Computed values

| crystal | space group | case | theory | remark | result | experiment |
|---|---|---|---|---|---|---|
| Pb7Se3Te4 | R-3m | R-3m ordering, 43% unlike pairs | DFT-r2SCAN | - | energy relative to the R3m ordering -0.446 meV atom⁻¹ | - |
| Ag4Ge | P4/nbm | - | HSEsol | doubtful | DOS within ~0.2 eV of EF 0.265 states/eV per atom | - |
| Sn3Se4Te2 | P-6m2 | - | DFT (LDA) | doubtful: it includes the strain energy of another functional's geometry | ΔHf -0.10 eV per atom | - |
| phi-AgIn2 | - | - | revTPSS | doubtful: it includes the strain energy of another functional's geometry | ΔHf -0.05 eV per atom | - |
| VPO5 | C2/c | - | DFT (LDA) | doubtful: it includes the strain energy of another functional's geometry | ΔHf -2.55 eV per atom | VPO5 (phase not stated): formation enthalpy -1658.5 kJ/mol (298 K) |
| Mn2RhSe4 | C2/m | parallel spins | r²SCAN+SOC | - | calculated VBM–CBM gap 0.00 eV | - |
| Rb2VBr5 | I4mm | uniaxial ε_[001] = -2.4%, ε⊥ = 0 | DFT-r2SCAN | doubtful: the average over energy may be far from the value at the Fermi level itself, and can even change the other way | DOS within ~0.2 eV of EF 0.696 states/eV per atom | - |
| Hf2Pt2SSe7 | P3m1 | - | rev-vdW-DF2 | - | mean atomic volume 22.7 Å3/atom | - |
| LiVSe2 | R3m | - | DFT-PBEsol | - | wavenumber of the lowest-lying optical phonon at the Brillouin zone centre (negative if imaginary) 152.7 1/cm | - |
| ZrTiN2 | C2 | -3% isotropic strain within the (010) plane | DFT-r2SCAN | - | a 10.52 angstrom; unit-cell parameter b 6.413 angstrom; cell parameter along the c axis 5.248 angstrom; mass density 6.646 g/cc; average distance from each atom to its closest neighbor 2.119 angstrom; shortest Ti–neighbor distance in the first coordination shell 2.080 angstrom | - |
| Au8Ag | I4/mmm | +0.5% uniaxial strain parallel to [110] | DFT-HSE06 | doubtful | DOS within ~0.2 eV of EF 0.238 states/eV per atom | - |
| Ag3CuY4Te8 | P-4 | - | B1WC | - | calculated VBM–CBM gap 2.35 eV | - |
| lithium niobate-type MgTiO3 | - | +2% isotropic strain within the (0001) plane | DFT-HSE06 | - | calculated VBM–CBM gap 5.14 eV | unstrained MgTiO3 (geikielite, R-3): band gap 3.7 eV |
| IrNi7 | Fm-3m | - | MACE-MPA-0 (machine-learned potential) | - | bulk modulus 232 GPa | - |
| La2Pd3CuGa4 | P-4m2 | -0.8% uniaxial strain parallel to [100] | DFT-PBEsol | - | mean atomic volume 18.8 Å3/atom | - |
| GaB5N4P2 | P-6m2 | - | r²SCAN+rVV10 | - | ΔHf 0.08 eV per atom | - |
| K2AgAuCl5F | Fmm2 | - | DFT-HSE06 | - | ΔHf -1.20 eV per atom | - |
| BaBi4O6Br2 | I4/mmm | - | r²SCAN+D3(BJ) | - | ΔHf -1.56 eV per atom | - |
| Lu6Bi2O | Fm-3m | - | MACE-MPA-0 (machine-learned potential) | without LO-TO splitting | highest-frequency Γ mode without LO–TO splitting 138 1/cm | - |
| Sr2CoGe | R3m | constrained to the Sr2IrGe lattice | DFT-PBEsol | doubtful: differences from other cells or methods may come from unequal k-meshes, smearings or other settings | bulk modulus 18 GPa | - |
| La3Au3Bi4 | I-43d | - | DFT-PBEsol | - | calculated smallest valence-to-conduction band gap at the same k-point 0.453 eV | - |
| Ni5Cu2Al7 | Cmmm | - | AM05 | - | DOS within ~0.4 eV of EF 0.316 states/eV per atom | - |
| Zr2N2BrI | Pmm2 | - | PET-OMAD-S+D3(BJ) (machine-learned potential) | - | ΔHf -1.77 eV per atom | - |
| Ca3MgW4O16 | C2 | - | DFT-PBEsol | doubtful | orientationally averaged effective hole mass (harmonic average) 2.588 m_0 | - |